DFT results

- Cr-doped Σ3 (112)[1-10] symmetric tilt grain boundary of fcc Cu, A = 0.63 nm² per solute: RPBE (remark: the same calculation in r2SCAN missed its lab check) segregation energy from a substitutional site in bulk Cu (negative if bound) (most stable site) -0.11 eV
- Ta at the coincidence interface of Cu(111) with Ta-terminated trigonal Ta2N(0001), substituting for Cu 3.2 Å from the interface plane, one solute atom per 0.72 nm², matched at 13:9 surface cells, rotated by 13.9°, Ta2N strained by -1.2% and -1.2%: DFT-r2SCAN (remark: not checked against measurements; an idealized interface, with no sites tried inside the Ta2N) segregation energy from a substitutional site in bulk Cu (negative if bound) -0.29 eV
- Te at the coincidence interface of Cu(111) with β-Si3N4(0001), substituting on the most compressed Cu site, one solute atom per 0.50 nm², matched at 9:1 surface cells, rotated by 0°, Si3N4 strained by -0.3% and -0.3%: DFT-r2SCAN (remark: not checked against measurements; an idealized interface, with no sites tried inside the Si3N4) segregation energy from a substitutional site in bulk Cu (negative if bound) -0.07 eV
- Ni segregant at the O-terminated Cu(111)/SiO2(0001) coincidence interface (SiO2 as α-quartz), solute replacing the most compressed Cu atom, one per 0.66 nm², 4:1 surface-cell coincidence, 0° rotation, strain on SiO2 2.8% and 2.8%: DFT-r2SCAN (remark: not checked against measurements; an idealized interface, with no sites tried inside the SiO2) segregation energy from a substitutional site in bulk Cu (negative if bound) -0.03 eV
- Mn at the Cu/α-Al2O3 coincidence phase boundary, (111) plane of Cu against the O-terminated (0001) plane of α-Al2O3, areal solute density 1/0.72 nm⁻², commensurate 13:4 surface cells, θ = 13.9°, ε(Al2O3) = -4.2%, -4.2%: DFT-PBEsol (remark: not checked against measurements; an idealized interface, with no sites tried inside the Al2O3; a lower, rearranged form isn't counted) segregation energy from a substitutional site in bulk Cu (negative if bound) (most stable site) -2.32 eV
- Hf at the Cu(111)/TaN(0001) coincidence interface with N-terminated WC-type TaN, areal solute density 1/0.66 nm⁻², commensurate 4:3 surface cells, θ = 30°, ε(TaN) = -0.6%, -0.6%: DFT-PBEsol (remark: not checked against measurements; an idealized interface, with no sites tried inside the TaN; may depend strongly on the coverage; the two sides sheared, so it depends on the coverage) segregation energy from a substitutional site in bulk Cu (negative if bound) (most stable site) -2.96 eV
- Rh segregant at the N-terminated Cu(111)/TiN(111) coincidence interface, solute at the most open of the Cu sites, 0.66 nm² of interface per solute, matching 4:3 surface unit cells, rotated 30°, TiN at -2.4% and -2.4% strain: DFT-r2SCAN (remark: not checked against measurements; an idealized interface, with no sites tried inside the TiN) segregation energy from a substitutional site in bulk Cu (negative if bound) 0.02 eV
- Zn at the coincidence-site interface formed by Cu(111) and wurtzite-type AlN(000-1) with N termination, areal solute density 1/0.72 nm⁻², commensurate 13:9 surface cells, θ = 13.9°, ε(AlN) = -2.2%, -2.2%: RPBE (remark: not checked against measurements; an idealized interface, with no sites tried inside the AlN; the cell's two interfaces act on each other across the thin layer) segregation energy from a substitutional site in bulk Cu (negative if bound) (most stable site) -0.51 eV
- interfacial Hf in the Cu(111)/two-layer graphene coincidence supercell, one solute atom per 0.66 nm², matched at 12:13 surface cells, rotated by 16.1°, graphene strained by -1.5% and -1.5%: rev-vdW-DF2 (remark: not checked against measurements; an idealized interface, with no sites tried inside the graphene) segregation energy from a substitutional site in bulk Cu (negative if bound) (most stable site) -0.46 eV
- interfacial Zn at coincident Cu(111)/Ti(0001), interfacial solute density of one atom per 0.66 nm², 4:3 surface cells in coincidence at 30°, titanium layer strained by -0.6% and -0.6%: DFT-r2SCAN (remark: not checked against measurements; an idealized interface, with no sites tried inside the Ti) segregation energy from a substitutional site in bulk Cu (negative if bound) (most stable site) -0.01 eV